Calculated properties

formula & system & theory & ²⁵Mg quadrupolar coupling constant CQ [MHz] & net unpaired spin inside the atomic Voronoi polyhedron [electrons] \\
\hline
B1 magnesium oxide & platinum-for-magnesium substitution, charge 0, spin 1, about Oh symmetry, nucleus: Mg with 6 O at 2.10 to 2.12 Å, 2.99 Å from the atom with the most spin, mean of 12 alike & r²SCAN on HSE06 geometries & 1.80 & -0.003 \\